formula; symmetry; case; functional; remark; result
(111) facet of MgO, hydroxylated to 13.1 bridging OH per nm²; -; "Mg atom (in C5H5Mg; bonded to 5 C, and to 3 O of the surface) of the adsorbed product of the step O-H* + MgCp2 → O-Mg(C5H5)* + CpH, 1.09 nm⁻² coverage"; r2SCAN on r2SCAN+rVV10 geometries; the product may have lower forms; "atoms-in-molecules (AIM) charge on Mg in the ground state 1.66 e; Q_Bader of Mg (final state, incl. core-hole charge) 2.22 e; number of electrons gained by the adsorbate on core-hole formation from Bader analysis, which overestimates the charge transfer 0.23"
an extra Mg atom in organosilicate glass (SiCOH) with one methyl group to each Si; -; charge 0, mean over cells' lowest sites; r2SCAN meta-GGA; the glass is a bond-switching model; "net atomic charge of Mg from Bader analysis 1.66 e; N↑ − N↓ 0 μ_B"
an extra Mg atom in amorphous SiO2 of ordinary density, built by bond switching; -; charge 0, mean over cells' lowest sites; r2SCAN meta-GGA; the glass is a bond-switching model; "net atomic charge of Mg from Bader analysis 1.77 e; N↑ − N↓ 0 μ_B"
cubic GaSb; F-43m; substitutional Mg on the Ga sublattice at an anti-phase boundary on (110), net charge -1 e; r2SCAN (VASP); -; "Bader charge on Mg at the site closest to the fault plane 1.5 e; d_min(Mg–Ga) at the site closest to the fault plane 2.545 Å; distance of the Mg atom from its nominal position when occupying the site nearest the fault plane 0.13 Å; magnesium Bader net charge away from the fault (bulk-like site) 1.5 e; d_min(Mg–Sb) far from the fault 2.740 Å; Mg off-site displacement (far from the fault plane) 0.01 Å"
extra Mg atom in densified amorphous SiO2; -; charge state +1, averaged over the lowest-energy site in each cell; r2SCAN meta-GGA; "the glass is a bond-switching model; charge or spin leaves the guest in some cells"; "net atomic charge of Mg from Bader analysis 1.79 e; N↑ − N↓ 1 μ_B"
one Mg atom on a free-standing 1H-WSe2 sheet missing one complete WSe_6 trigonal prism; -; at its landing site; r2SCAN+rVV10; -; "net atomic charge of Mg from Bader analysis 1.46 e; site-projected moment of Mg (Hirshfeld scheme) 0.00 μ_B; N↑ − N↓ 0 μ_B; d_min(Mg–W) 3.18 Å"
amorphous Al2O3 capacitor with Mo(110) electrodes and 6.2 excess O atoms per nm²; -; "added Mg atom (bonded to 5 O at 1.93 to 2.33 Å; 2.5 Å into the amorphous Al2O3 from the electrode's outer plane) at Mg on Al's site (2.5 Å into the amorphous Al2O3 from the electrode's outer plane) in a stack"; r2SCAN meta-GGA; "one small model of the interface; the stack has a lower, rebuilt form"; "magnesium net charge from Bader partitioning of the ground-state density 1.75 e; electron gain on the core-hole atom in bands within about 1 eV of the Fermi level 0.03"
bare α-Al2O3(0001); -; Mg atom (bonded to 3 C, and to 3 O of the surface) of intact adsorbed MgCp2, coverage 0.73 per nm²; r2SCAN on r2SCAN+rVV10 geometries; partly dissociated, with a bond stretched by over 18%; "atoms-in-molecules (AIM) charge on Mg in the ground state 1.67 e; Q_Bader of Mg (final state, incl. core-hole charge) 2.10 e; number of electrons gained by the adsorbate on core-hole formation from Bader analysis, which overestimates the charge transfer 0.19"